Computed values

At the r²SCAN level, CrPN3 (No. 38) shows a shortest P–N bond length of 1.60 Å and a shortest Cr–N bond length of 1.90 Å.

At the r²SCAN level, HfTi2Pt9 (No. 123) shows a nearest-neighbour Pt–Pt distance of 2.77 Å, a shortest Ti–Pt bond length of 2.77 Å and a shortest Hf–Pt bond length of 2.79 Å.

At the r2SCAN+rVV10 level, MgAsSe3 (No. 148) shows a shortest As–Se bond length of 2.31 Å and a shortest Mg–Se bond length of 2.76 Å.

At the r²SCAN level, NbV6Mo3 (P21/m) shows a shortest V–Mo bond length of 2.58 Å, a nearest-neighbour V–V distance of 2.64 Å and a shortest Nb–V bond length of 2.67 Å.

According to r2SCAN+rVV10, Cs2Pm2PaSe6 (No. 12) has a shortest Pa–Se bond length of 2.87 Å, a shortest Pm–Se bond length of 2.94 Å and a shortest Cs–Se bond length of 3.61 Å.

According to r²SCAN, Pt2CuSi4 (No. 9) has a shortest Cu–Si bond length of 2.30 Å, a shortest Pt–Si bond length of 2.35 Å and a nearest-neighbour Si–Si distance of 2.41 Å.

According to r²SCAN, RhIr2Zn (No. 12) has a shortest Ir–Zn bond length of 2.68 Å and a shortest Rh–Ir bond length of 2.68 Å.

According to r2SCAN+U, Ba4Y2Cu5FeO14 (No. 65) has a shortest Fe–O bond length of 1.82 Å, a shortest Cu–O bond length of 1.85 Å, a shortest Y–O bond length of 2.39 Å and a shortest Ba–O bond length of 2.74 Å.

At the r²SCAN level, MgNiCu (No. 74) shows a nearest-neighbour Cu–Cu distance of 2.41 Å, a shortest Ni–Cu bond length of 2.42 Å and a shortest Mg–Ni bond length of 2.82 Å.

According to r2SCAN+U, RbTl2V3F12 (No. 166) has a shortest V–F bond length of 1.89 Å, a shortest Tl–F bond length of 2.57 Å and a shortest Rb–F bond length of 2.80 Å.

At the r2SCAN+rVV10 level, Cs3HoTm2Se6 (No. 12) shows a shortest Tm–Se bond length of 2.84 Å, a shortest Ho–Se bond length of 2.86 Å and a shortest Cs–Se bond length of 3.54 Å.

According to r2SCAN+U, CuMn(SeO4)2 (No. 12) has a shortest Se–O bond length of 1.61 Å, a shortest Cu–O bond length of 1.99 Å and a shortest Mn–O bond length of 2.11 Å.